A V atom (in Cl2H2O2V; bonded to 2 O and 2 Cl, and to O of the surface) of the adsorbed product of the step O-VOCl2* + H2O → O-VCl2(OH)2* (earlier: VOCl3 binds at O-H and loses Cl as HCl) on OH-terminated α-cristobalite SiO2(101) bearing 4.9 single Si–OH groups per square nanometer (adsorbed at an areal density of 0.61/nm²) was studied in r2SCAN on r2SCAN+rVV10 geometries (remark: the product may have lower forms), where its atoms-in-molecules (AIM) charge on V in the ground state equals 2.20 e.